First-principles data

According to DFT-HSE06, the point defect Cu_Ge in Ge-I (at the measured lattice, charge -1, spin 1, about C3v symmetry, nucleus: Ge with 1 Cu at 2.35 Å and 3 Ge at 2.44 to 2.46 Å, 2.35 Å from the atom with the most spin, mean of 3 alike) (remark: the ground state is unsure; probably depends on the cell's size; sensitive to the k-mesh; the isotropic part lacks core polarization) has a ⁷³Ge A-tensor principal component with the smallest absolute value of -28.3 MHz, a ⁷³Ge A-tensor principal component (second largest in magnitude) of -28.4 MHz and a principal ⁷³Ge HFCC of greatest magnitude of -43.4 MHz.